Simulation summary

At the r2SCAN+U level, trigonal Ba2FeNbO6 (P-3m1) shows a m_e* in the ab plane of 1.7 m_e and an electron effective mass along [001] of 30 m_e.
At the r2SCAN level, orthorhombic CeCoAl4 (Pmma) shows a d_NN(Co–Al) of 2.30 Å and a d_NN(Ce–Co) of 2.94 Å.
At the r2SCAN level, monoclinic KCoRhSe3 (P21/m) shows a mean net atomic charge of K from Bader analysis of 0.82 e, a mean net atomic charge of Co from Bader analysis of 0.64 e, a mean net atomic charge of Rh from Bader analysis of 0.35 e and a mean net atomic charge of Se from Bader analysis of -0.60 e.
According to HSE06, tetragonal ZnPtTeO6 (P42nm) has a calculated E_g of 2.21 eV.